Computed values

formula; symmetry; case; theory; remark; result
alpha-quartz O2Si; -; Al substituting for Si neighboring C substituting for Si (AlSi–CSi), charge-state-specific ground-state geometry; DD-r2SCAN; not checked against measurements; "P_min (q = -1, EF at VBM), lowest principal value of the elastic dipole tensor Pij (P > 0 for expansion) -7.1 eV; intermediate principal value of the force dipole tensor (elastic dipole, positive for dilation of the crystal) in the -1 charge state, EF at the valence band top -5.2 eV; largest principal value of the elastic dipole tensor in charge state -1 with the Fermi level at the VBM (positive for lattice expansion) 0.3 eV"
gaseous PtF4; -; name: platinum tetrafluoride; G0W0@ωB97X-D3(BJ)//ωB97X-D3(BJ); not checked against measurements; "ionisation energy of occupied level 1, counted from the highest, degenerate levels grouped 12.5 eV; ionisation energy of occupied level 2, counted from the highest, degenerate levels grouped 13.1 eV; ionisation energy of occupied level 3, counted from the highest, degenerate levels grouped 13.4 eV; ionisation energy of occupied level 4, counted from the highest, degenerate levels grouped 13.6 eV; ionisation energy of occupied level 5, counted from the highest, degenerate levels grouped 14.2 eV; ionisation energy of occupied level 6, counted from the highest, degenerate levels grouped 14.2 eV"
amorphous Ga-Zn oxide (Ga:Zn = 1:5); -; Zn atom (bonded to 4 O at 1.85 to 2.37 Å), defect-free, quenched sample 6; r2SCAN with semicore states; "such values missed their lab check; a learned potential made the glass"; ⁶⁷Zn NMR quadrupolar coupling parameter C_Q -41.9 MHz
SiO2 on fully strained Si0.75Ge0.25(001) (a∥ = a_Si); -; Si dangling bond (backed by two Si and one Ge, a centre of the Pb family) near the interface, 0.9 Å into the Si0.75Ge0.25 from interface 1, total charge 0, reaction: Si-F + H2O → Si-OH + HF; r²SCAN; "one path at one site in one model; not checked against measurements"; "TS energy vs. isolated neutral passivated site + H2O(g) 0.86 eV; FS energy vs. lone neutral passivated center and H2O(g) -0.09 eV"
gaseous C2H3; -; name: vinyl radical; binary-encounter-Bethe (BEB) theory on Hartree-Fock orbitals with an ωB97M-V threshold; not checked against measurements; "Maxwellian electron-impact ionization rate coefficient at Te = 2 eV 1.5e-16 m³/s; Maxwellian electron-impact ionization rate coefficient at Te = 3 eV 1.1e-15 m³/s; Maxwellian electron-impact ionization rate coefficient at Te = 5 eV 7e-15 m³/s"
Al3Pt2; P-3m1, #164; suspended (01-12)-oriented film, 0.63 nm in thickness,, 9-layer slab; RPBE on rescaled r2SCAN geometries; not checked against measurements; "per-atom excess energy E_exc vs. bulk (0 K) 0.415 eV/atom; excess energy normalized by the nominal surface area at 0 K 1.29 J/m2"
reaction Al(CH3)2Cl* → Al(CH3)Cl* + CH3* on Al-terminated RuAl(100) precovered with 1.9 tmm per nm²; -; 1.07 nm² cell, tmm: trimethylenemethane; r2SCAN+rVV10//rev-vdW-DF2; "the same calculation in rev-vdW-DF2 missed its lab check on clean surfaces' barriers; the barrier may be too high, as the path starts above the reactants' lowest state; no saddle, and the path may rise further"; "energy of the highest point on the proposed path relative to the adsorbed reactant 0.99 eV; E_max(proposed path) − E(gas-phase reactant) -1.02 eV"
amorphous In-Ga-Zn oxide (In:Ga:Zn = 2:3:1); -; "Ga atom (bonded to 4 O; 3.26 Å from the defect) at an O vacancy (charge +2; the missing O was bonded to 1 In and 2 Ga; nearest metals In at 1.9 Å, Ga at 2.5 Å, Ga at 2.6 Å, Ga at 3.0 Å and Ga at 3.3 Å)"; r²SCAN; "such values missed their lab check; a learned potential made the glass"; "⁷¹Ga quadrupole coupling constant (C_Q) 13.6 MHz; electric field gradient asymmetry parameter 0.81"
wurtzite ZnO(10-10) fluorinated to 11.9 F/nm²; -; "C atom (bonded to O and 2 C; one of 2 alike) of intact adsorbed hexafluoroacetylacetone (enol), θ = 0.75 nm⁻²"; r2SCAN on r2SCAN+rVV10 geometries; "the surface is metastable, as it has a lower form; at best metastable, as a reacted form is lower; a bond of the surface opens"; "ground-state partial charge on C from Bader analysis 0.81 e; difference between the highest and lowest initial-state C 1s shifts of like atoms 0.14 eV"
alpha-quartz GeO2; -; Hf substituting for Ge neighboring N substituting for O (HfGe–NO), q = +1, S = 1, approximate C1 symmetry; r2SCAN on HSE06 geometries; "such values missed their lab check; not corrected for spin contamination; values under 150 MHz may be the supercell's"; "axial ZFS DSS from the spin-spin interaction alone 53519 MHz; spin-spin ZFS parameter abs(ESS) 10 MHz"
wurtzite Zn0.67Mg0.33O:La with 4.17% cation-site substitution and 2.08% of cation sites vacant for charge compensation; -; stress-free, Zn29Mg16La2O48 SQS supercell, one configuration; r2SCAN+rVV10; not checked against measurements; longitudinal wave velocity along the c axis at constant electric displacement 6.37 km/s
bare MgO(100) surface; -; "Si atom (in Cl3Si; bonded to 3 Cl, and to O of the surface) of the adsorbed product of the step Si2Cl6 → SiCl3* + SiCl3* (SiCl3 = trichlorosilyl), θ = 0.71 nm⁻²"; HSE06 ΔSCF on r2SCAN+rVV10 geometries; "its lab check passed, but had no case like this; the product may have lower forms"; Si 2p3/2 BE (vs. E_vac of the adsorbate-free surface, one-point calibration to experiment) 108.29 eV